Simulation summary

Within r²SCAN+rVV10, K2CrNpTe4 in P2/m is found to have a mean Bader charge (K) of 0.78 e, a mean Bader charge (Cr) of 1.08 e, a mean Bader charge (Np) of 1.66 e and a mean Bader charge (Te) of -1.07 e. ScHf2Ni4Si4 in Immm was studied in r2SCAN, where its nearest neighbours (Ni–Si) equals 2.33 Å, its nearest neighbours (Sc–Si) equals 2.71 Å and its nearest neighbours (Hf–Si) equals 2.77 Å. Within r²SCAN+U+rVV10, RbCrSn2Cl8 in P-1 is found to have a mean spins with what they induce (Cr) of 3 μB. Within r²SCAN+SOC, C8H20N2O10 in P21/c is found to have a r2SCAN gap with the coupling of 4.25 eV. cubic AsBaPt was studied in r²SCAN+rVV10, where its unscreened plasma energy of free electrons equals 1.56 eV, its lowest plasmon equals 11.74 eV, its sunlight absorbed by an opaque piece equals 57 %, its daylight through a 10 nm film equals 34 % and its mean interband ε2 from 800 to 2500 nm equals 22. Within r²SCAN+U, CaMnSiO4(OH) in P212121 is found to have a mean electron mass of 1.60 m_e. In<sub>2</sub>Se<sub>3</sub>Si in P-1, triclinic was studied in r²SCAN+rVV10, where its nearest neighbours (Si–Se) equals 2.24 Å and its nearest neighbours (In–Se) equals 2.95 Å. Within r²SCAN+U, AsNiO<sub>6</sub>Pt<sub>2</sub> in C2/c, monoclinic is found to have a mean Bader basin volume (Ni) of 8.9 Å³, a mean Bader basin volume (Pt) of 13.5 Å³, a mean Bader basin volume (As) of 13.3 Å³ and a mean Bader basin volume (O) of 10.8 Å³. Within r2SCAN, Co<sub>3</sub>CuMg<sub>2</sub> in R-3m, rhombohedral is found to have a magnetisation of 0.64 T and a spin polarisation at Fermi level of -48 %. Within r²SCAN+rVV10, AsBa<sub>6</sub>Br<sub>3</sub>Te<sub>2</sub> in C2/m, monoclinic is found to have a mean Bader basin volume (Ba) of 30.7 Å³, a mean Bader basin volume (As) of 47.1 Å³, a mean Bader basin volume (Te) of 53.2 Å³ and a mean Bader basin volume (Br) of 41.7 Å³. Within r2SCAN, InRh<sub>6</sub>Y<sub>5</sub> in Immm, orthorhombic is found to have an interband ε2 (3 eV) of 9.9 and an interband ε2 (5 eV) of 11. Within r2SCAN, RbNaRuO4 in P21/m is found to have a mean Bader charge (Rb) of 0.89 e, a mean Bader charge (Na) of 0.89 e, a mean Bader charge (Ru) of 2.05 e and a mean Bader charge (O) of -0.96 e. ErK<sub>2</sub>PuTe<sub>4</sub> in P2/m, monoclinic was studied in r²SCAN+rVV10 shifted to the HSE06 gap, where its refractive index at 589 nm (nearly perpendicular to the ab plane) equals 2.42, its refractive index at 589 nm (at 6° from a) equals 2.81 and its refractive index at 589 nm (along b) equals 2.82. copper selenophosphate (Cu<sub>3</sub>PSe<sub>4</sub>) in P-43m, cubic was studied in r2SCAN, where its unscreened plasma energy of free electrons equals 1.97 eV, its lowest plasmon equals 17.34 eV, its sunlight absorbed by an opaque piece equals 67 %, its daylight through a 10 nm film equals 42 % and its mean interband ε2 from 800 to 2500 nm equals 9.4. Within r²SCAN+rVV10, Ca<sub>2</sub>LaN in P4/nmm, tetragonal is found to have a states at the Fermi level per eV per atom of its element (Ca 3d) of 0.51, a states at the Fermi level per eV per atom of its element (La 5d) of 0.65, a states at the Fermi level per eV per atom of its element (La 4f) of 0.053 and a states at the Fermi level per eV per atom of its element (N 2p) of 0.089. Within r2SCAN, InMg<sub>2</sub>Pd<sub>4</sub>Sb in R-3m, rhombohedral is found to have a mean Bader basin volume (Mg) of 5.6 Å³, a mean Bader basin volume (Pd) of 21.2 Å³, a mean Bader basin volume (In) of 17.5 Å³ and a mean Bader basin volume (Sb) of 20.9 Å³.